DFT results

[r2SCAN] PbAlGaO4 (Cc, no. 9) (remark: doubtful: it includes the strain energy of another functional's geometry): mixing energy relative to PbGa2O4 and PbAl2O4 in the Ama2 structure = 4.836 meV atom⁻¹